With DFT-r2SCAN, we obtain for a (100) film of SrB2C2 (about 8 Å thick ({110} on the underlying tetragonal axes)) an electron affinity (EA) of 3.2 eV.
Calculations on the (10-10) facet of beryllium nitride [P63/mmc] (7.4 Å film) with DFT (LDA) yield an electron affinity (EA) of 1.6 eV.
With DFT (LDA), we obtain for the (1 1 0) facet of KTlCl2 [Fm-3m] (8.0 Å film) an electron affinity (EA) of 2.8 eV.
Calculations on a nanosheet of Bi2O2ClBr (under -2% of biaxial strain in its plane) with DFT-HSE06 yield an electron affinity (EA) of 4.1 eV.
Calculations on the (110) surface of MgHg2SSe2 [Cmc21] (12.6 Å film) with HSE12 yield an electron affinity (EA) of 4.2 eV.
Calculations on the (001) surface of La2GaN3 [C2/c] (5.9 Å film) with MS-B86bl yield an electron affinity (EA) of 1.8 eV.
Calculations on the (1 0 0) facet of AlZrTaO6 [P42nm] (9.3 Å film) with DFT (LDA) yield an electron affinity (EA) of 4.9 eV.
With HISS, we obtain for the (1 0 0) facet of Cu2ZrS3 [C2/m] (9.1 Å film) an electron affinity (EA) of 3.7 eV.
With DFT-PBEsol, we obtain for the (10-10) facet of CdSn3Se4 [R-3m] (4.8 Å film) (remark: doubtful: the cells may differ in a second way, such as a distortion that only some of them made, so their differences needn't come from the stated change) an electron affinity (EA) of 4.0 eV.
With DFT (LDA), we obtain for the (0 0 1) facet of K2NiF4-type C2S (11.6 Å film) an electron affinity (EA) of 1.1 eV.
With MS-PBEl, we obtain for the (11-20) surface of Rb3OI [P63/mmc] (15.4 Å film) an electron affinity (EA) of 0.8 eV.
With optB88-vdW, we obtain for the (001) surface of LiBa2AlS4 [P21/m] (15.6 Å film) an electron affinity (EA) of 1.9 eV.
With HSE12, we obtain for the (1 1 0) facet of Sc3MoN4 [P2/c] (7.9 Å film) an electron affinity (EA) of 2.1 eV.
With DFT-r2SCAN, we obtain for the (11-20) facet of YTlSeTe [P-6m2] (6.3 Å film) an electron affinity (EA) of 3.0 eV.
Calculations on the (1 0 0) facet of BeCd3S4 [I-42m] (5.6 Å film) with r²SCAN+rVV10 yield an electron affinity (EA) of 5.2 eV.
Calculations on the (010) surface of Al4PAsSb2 [Cm] (10.4 Å film) with DFT-r2SCAN yield an electron affinity (EA) of 4.4 eV.
With DFT-HSE06, we obtain for the (0 1 0) facet of CdHgZn3Te5 [Cm] (6.6 Å film) an electron affinity (EA) of 3.4 eV.
With DFT-PBEsol, we obtain for the (0 1 0) facet of Mg2SSe [Pmmn] (10.6 Å film) an electron affinity (EA) of 3.0 eV.
With DFT-HSE06, we obtain for the (1 0 0) facet of Na2PdH4 [I4/mmm] (13.1 Å film) an electron affinity (EA) of 3.1 eV.
Calculations on the (1 0 1) facet of PtSe [P42/m] (9.6 Å film) with sX-LDA yield an electron affinity (EA) of 5.3 eV.
With BEEF-vdW, we obtain for the (0 0 1) facet of ScAgTe2 [P-421m] (13.7 Å film) an electron affinity (EA) of 4.4 eV.
Calculations on a sheet of Si2Se [Cmcm] (3 layers) with DFT-r2SCAN yield an electron affinity (EA) of 4.6 eV.
With DFT-r2SCAN, we obtain for the (1 0 0) facet of Cd5S2Se3 [C2] (18.9 Å film) an electron affinity (EA) of 5.0 eV.
Calculations on the (1 0 0) facet of KHI2 [I4/mcm] (3.9 Å film) with vdW-DF3-opt1 yield an electron affinity (EA) of 2.5 eV.
With DFT-HSE06, we obtain for the (10-10) facet of Zn6Se5Te [P31m] (18.1 Å film) an electron affinity (EA) of 3.6 eV.
With DFT-r2SCAN, we obtain for a slab model of the (010) surface of KLi2Sb (about 14 Å thick (on the ordered crystal's own axes), with Ag for the outermost Li) an electron affinity (EA) of 2.4 eV.
With HISS, we obtain for a nanosheet of Hf2SnS5Se [Cm] (2 layers) (remark: doubtful) an electron affinity (EA) of 5.4 eV.
Calculations on the (11-20) facet of BaPdSbO6 [P312] (10.5 Å film) with DFT-HSE06 yield an electron affinity (EA) of 7.0 eV.
Calculations on a nanosheet of Ga4Se3S [C2/m] (3 layers) with r²SCAN+D3(BJ) (remark: doubtful) yield an electron affinity (EA) of 3.7 eV.
With HSE03, we obtain for the (010) surface of Cd2ZnSeTe2 [Cm] (6.6 Å film) an electron affinity (EA) of 3.6 eV.
Calculations on a nanosheet of Hf3TiS5Se3 [Cm] (2 layers) with mBEEF yield an electron affinity (EA) of 5.6 eV.
Calculations on the (1 1 0) facet of FrK2As [Fm-3m] (11.7 Å film) with mBEEF yield an electron affinity (EA) of 2.1 eV.